Computed values

transition-state theory on ωB97M-V//r2SCAN+rVV10 run on amorphous SiO2 film surface with an areal OH density of 4.1/nm², reaction OH* + imidazole → N2C3H3* + H2O, supercell area 1.45 nm², p_gas = 10 Pa (remark: r2SCAN+rVV10 missed its lab check on sticking probabilities; one patch of a glass that a learned potential made; the adsorbed and transition states count from slightly different forms of the surface; the reference surface relaxed to a lower form; the slab has a lower form) finished: Arrhenius activation energy of the reaction from the adsorbed state (250 °C) = 2.07 eV, log10 of the rate constant of the reaction from the adsorbed state in s⁻¹ (250 °C) = -8.6
transition-state theory on rev-vdW-DF2//r2SCAN+rVV10 run on a-Si3N4 slab terminated by NH2 (4.3 nm⁻²) and NH (4.3 nm⁻²), reaction N-H* + Ru(EtCp)2 → N-Ru(EtCp)* + EtCpH (Ru(EtCp)2 = bis(ethylcyclopentadienyl)ruthenium) at a full inhibitor layer of dichlorodimethylsilane (bound by SiMe2Cl2 + H* → SiC2H6Cl* + HCl; 2.6 per nm²), less one molecule per cell,, supercell area 1.16 nm², p_gas = 10 Pa (remark: not checked against measurements; its edge-sharing tetrahedra may be unusually reactive; one patch of a glass that a learned potential made; the slab has a lower form; with estimated vibrations) finished: Arrhenius activation energy of the reaction from the adsorbed state (250 °C) = 2.58 eV, log10 of the rate constant of the reaction from the adsorbed state in s⁻¹ (250 °C) = -11.9, log10 of the reverse rate constant in s⁻¹ (250 °C) = 4.8, Arrhenius activation energy of desorption of the gaseous product (250 °C) = 0.92 eV, log10 of the rate constant of desorption of the gaseous product in s⁻¹ (250 °C) = 9.5, log10 of the reaction probability per collision (250 °C) = -23.3